Simulation summary

According to ωB97X-D3(BJ), the product-side complex on the gas-phase silylation pathway from Rh(CH2CHCH2)3 + SiHCl3 to Rh(CH2CHCH2)2(SiCl3) + CH3CHCH2 (singlet) has a Rh-C internuclear distance for the bond broken in going from reactants to products of 2.24 Å, a Mayer bond order of the Rh–C bond broken in the reaction of 1.05, a H-Si internuclear distance for the bond broken in going from reactants to products of 2.98 Å, a Mayer bond order of the H–Si bond broken in the reaction of 0.00, a Rh–Si separation for the bond created by the reaction of 2.29 Å and a MBO of the Rh–Si bond that forms in the reaction of 0.88.
At the transition-state theory on ωB97M-V//r2SCAN+rVV10 with a CCSD(T) cluster correction level, the reaction PH3(g) + Cl* → PH2* + HCl(g) (exchange with a surface group; the two bonds swap partners) at a surface Si atom on Si(110):Cl (1.25 nm² cell) (remark: not checked against measurements; includes the strain of a crowded layer) shows a log rate (base 10, s⁻¹ per free site) with the gas at 1 Torr as the initial state, at 400 °C of -23.0, a log rate (base 10, s⁻¹ per free site) with the gas at 1 Torr as the initial state, at 600 °C of -17.3, a log rate (base 10, s⁻¹ per free site) with the gas at 1 Torr as the initial state, at 800 °C of -13.7 and a log rate (base 10, s⁻¹ per free site) with the gas at 1 Torr as the initial state, at 1000 °C of -11.2.
According to HSE06//r2SCAN+rVV10, the reaction HF(g) → HF(surface, split or whole) on rearranged bare monoclinic HfO2(001) after adsorption of 17.1 HF/nm² (1.05 nm² cell) (remark: not checked against measurements; a rebuilt layer, which a real surface needn't reach) has a mean reaction energy between zero coverage and this coverage of -1.29 eV and a mean reaction energy between 11.4 nm⁻² and this coverage of -0.88 eV.
According to r2SCAN meta-GGA, an O atom (bonded to 1 Ga and 2 Zn at 1.84 to 1.94 Å) (the lower in coupling of 2 such) in a-InGaZnO (In:Ga:Zn = 1:1:2) (defect-free, quenched sample 6) (remark: such values missed their lab check; a learned potential made the glass; the sign means little, as η is near 1) has an oxygen-17 quadrupolar coupling C_Q of 4.58 MHz and a quadrupolar asymmetry of 0.91.
According to optB88-vdW//rev-vdW-DF2, the reaction CH3CHCH* → CH3CCH* + H* on Al-terminated Al3Ti(110) (remark: the same calculation in rev-vdW-DF2 missed its lab check) has an E_TS − E_IS, with the adsorbed reactant as initial state of 0.66 eV.
According to RPBE//PBE0-D3(BJ), the gas-phase reaction Al(Me-amd)(C2H5)2 → AlH(Me-amd)(C2H5) + C2H4 (Me-amd: N,N'-dimethylacetamidinate) (remark: the same calculation in ωB97M-V missed its lab check) has a reaction enthalpy at 298 K of 93.2 kJ/mol.
At the LAK level, CaNi2Si (space group P63/mmc) (remark: not checked against measurements) shows an areal ballistic conductance for transport normal to the (0001) plane of 0.332 ×10¹⁵ S/m², an areal ballistic conductance for transport normal to the (10-10) plane of 0.887 ×10¹⁵ S/m², an areal ballistic conductance for transport normal to the (11-20) plane of 0.880 ×10¹⁵ S/m², an areal ballistic conductance for transport normal to the (10-11) plane of 0.846 ×10¹⁵ S/m² and an average Sharvin conductance per unit area over all plane orientations of 0.735 ×10¹⁵ S/m².
According to r2SCAN meta-GGA, the (30-31)[1-210] symmetric tilt grain boundary in AlB2-type TiB2 (remark: not checked against measurements) has a Griffith work of fracture to the crystal's plain, relaxed surfaces of 5.85 J/m^2 and a bulk W_sep on the GB planes of 8.74 J/m^2.
According to r2SCAN-D4//ωB97X-D3(BJ), the gas-phase dissociative electron attachment e⁻ + CHF2O → CHF2 + O⁻ (parent molecule: difluoromethoxy radical) (remark: not checked against measurements) has a thermodynamic threshold (T = 0 K) of 2.82 eV.
At the r2SCAN meta-GGA level, shear displacement of 1/6[11-2] across the (111) slip plane in Ir3Ta (space group Pm-3m) (between atomic planes 2.25 Å apart) shows a slip vector magnitude of 1.592 Å.
At the HSE06 on r2SCAN+rVV10 geometries level, rocksalt-structured MgO ((001) film at -1% biaxial strain, space group I4/mmm) (remark: not checked against measurements) shows a theoretical VBM–CBM gap of 6.79 eV.
According to r2SCAN meta-GGA, cobalt solute at the Σ9 (114)[1-10] coincidence-site-lattice symmetric tilt boundary in bcc tungsten (one solute atom per 0.85 nm²) (remark: not checked against measurements) has a solute segregation energy at the as-cleaved fracture surface, no redistribution to more stable sites, relative to a substitutional site in bulk W (negative means attraction to the surface) of -1.57 eV.
At the PBEsol on HSE06 geometries level, substitutional F on the O site in hexagonal lanthanum(III) oxide (space group P-3m1) (charge 0, spin 1/2, on the O site with 6 La at a mean 2.73 Å, about C3v symmetry, nucleus: La with 7 O at 2.37 to 2.86 Å, with the most spin, mean of 3 alike) (remark: this charge is never the stable one; the defect's images may have set the spin's place) shows a Voronoi spin population of the atom of 0.086 electrons.
At the r2SCAN + Boltzmann transport with a constant mean free path level, α-ZrPt (r2SCAN structure, axes a < c < b) (remark: this method missed its lab check; the lattice has imaginary phonons at 295 K in one or more functionals) shows an ordinary R_H (B ∥ a, B → 0, 295 K) of -2.46 ×10⁻¹⁰ m³/C, a 295 K ordinary Hall coeff. (low field, B along b, − for electrons, + for holes) of -4.10 ×10⁻¹⁰ m³/C, an ordinary weak-field Hall coefficient at 295 K with the field along the c axis (negative for electron-like carriers) of -1.20 ×10⁻¹⁰ m³/C and an orientation-averaged normal Hall coefficient at 295 K (low field, negative for n-type conduction) of -2.59 ×10⁻¹⁰ m³/C.
At the transition-state theory on optB88-vdW//r2SCAN+rVV10 level, the reaction [C2H5O]* + Hf(NEtMe)4 → NEtMe* + [C2H5O]Hf(NEtMe)3 (Hf(NEtMe)4 = tetrakis(ethylmethylamido)hafnium) at a full inhibitor layer of ethanol (bound by EtOH → C2H5O* + ½ H2; 5.7 per nm²) on bare Ru(0001) (1.57 nm² cell, gas at 10 Pa) (remark: not checked against measurements; an unconfirmed saddle; the separated products may be too high; with estimated vibrations) shows a base-10 logarithm of the per-site net rate in s⁻¹ at 150 °C, assuming no competing reactions of -22.0, a base-10 logarithm of the per-site net rate in s⁻¹ at 250 °C, assuming no competing reactions of -19.1 and a base-10 logarithm of the per-site net rate in s⁻¹ at 350 °C, assuming no competing reactions of -17.1.
At the LAK on r2SCAN geometries level, an In atom (bonded to 5 O; 3.95 Å from the defect) at interstitial H (charge +1; as a hydroxyl; nearest metals Ga at 2.4 Å, In at 2.6 Å, In at 2.9 Å, Zn at 3.0 Å and Ga at 3.1 Å) in a-InGaZnO (In:Ga:Zn = 2:3:1) (remark: such values missed their lab check, which had only other elements; a learned potential made the glass; includes a lasting rearrangement of the glass; the sign means little, as η is near 1) shows a C_Q (e²qQ/h) of ¹¹⁵In of -205 MHz.
According to HSE06 hybrid DFT, substitutional Li on the Ga site in gallium mononitride (charge +1, spin 3/2, about Cs symmetry, nucleus: Ga with 4 N at 1.93 to 1.95 Å, 1.95 Å from the atom with the most spin) (remark: a lower, rearranged state exists; the ground state is unsure; the isotropic part lacks core polarization) has a gallium-69 contact hyperfine constant of -31.7 MHz and a b(⁶⁹Ga) (axial hf term, A∥ = a + 2b) of 0.37 MHz.
At the HSE06 on r2SCAN geometries level, an O atom (bonded to 3 Ga at 1.84 to 1.94 Å) in a-InGaZnO4 at a low density of 5.24 g/cm³ (defect-free, quenched sample 2) (remark: such values missed their lab check; a learned potential made the glass) shows an oxygen-17 quadrupolar coupling C_Q of 4.25 MHz.
At the ωB97M(2)//PBE0-D3(BJ) level, the gas-phase reaction GeMe3(acac) → GeMe3 + acac (acac: acetylacetonato) (remark: not checked against measurements) shows a BDE_298 of 333.2 kJ/mol.
According to transition-state theory on r2SCAN+rVV10, the reaction O-Zr(C5H5)(NMe2)2* → O-Zr(C5H5)(NMeCH2)* + HNMe2 (hydrogen transfer between ligands; following O-H* + ZrCp(NMe2)3 → O-Zr(C5H5)(NMe2)2* + HNMe2; the grafted Zr is bonded to one O of the surface) on α-cristobalite SiO2(101) with 4.9 single silanols per nm² (1.63 nm² cell) (remark: not checked against measurements) has a log10 of the rate constant in s⁻¹ at 100 °C of -5.5, a log10 of the rate constant in s⁻¹ at 200 °C of -1.6, a log10 of the rate constant in s⁻¹ at 300 °C of 1.0 and a log10 of the rate constant in s⁻¹ at 400 °C of 2.8.
According to r2SCAN+rVV10//rev-vdW-DF2, CH3CH(CH2)CH3/Al3Sc(111), Al/Sc-terminated surface (1.16 nm² cell) (remark: not checked against measurements; the surface itself rearranges; at best metastable in rev-vdW-DF2; a forced packing, past saturation; may be far too high, as forms that rebuild the surface were set aside) has an average formation energy per adsorbate at a coverage of 6.9 nm⁻², relative to gas-phase CH4 and H2 of 3.81 eV.
At the r2SCAN-D4/SMD//B3LYP-D4 level, the aqueous cleavage of the Si-O bond of Si(OH)2F-OSi(OH)3 (a cluster model of SiO2) by HCl (3 further explicit waters, etchant at 1 mol/L, its parts already together, associative path) (remark: this method missed its lab check) shows an effective activation Gibbs energy at 25 °C (maximum rise above the lowest preceding minimum, reactants included) of 91.4 kJ/mol and a decadic logarithm of the Eyring–Polanyi rate per bond in s⁻¹ at 25 °C with the pre-formed etchant complex at 1 mol dm⁻³ of -3.2.
According to r2SCAN+rVV10, the reaction [C5H7O2]* + Mo(PhEt)2 → [C5H7O2]Mo(PhEt)* + PhEt (Mo(PhEt)2 = bis(ethylbenzene)molybdenum) at a full inhibitor layer of acetylacetone (enol) (bound by Hacac → C5H7O2* + ½ H2; 3.4 per nm²) on bare TiN(100) (1.78 nm² cell) (remark: not checked against measurements; a higher saddle may lie on the way; from a constrained structure, not a true saddle) has an E_TS − E(separated reactants) of 3.62 eV and an activation energy from the adsorbed state of 4.30 eV.
According to scalar-relativistic r2SCAN, an isolated Co⁰–Au⁰ atom pair (lowest electronic state found, spin-unrestricted) has a ⟨S²⟩ at 0.8 Å of 0.00, a ⟨S²⟩ at 0.9 Å of 0.00, a ⟨S²⟩ at 1 Å of 2.07, a ⟨S²⟩ at 1.1 Å of 2.46, a ⟨S²⟩ at 1.2 Å of 6.01 and a ⟨S²⟩ at 1.3 Å of 2.05.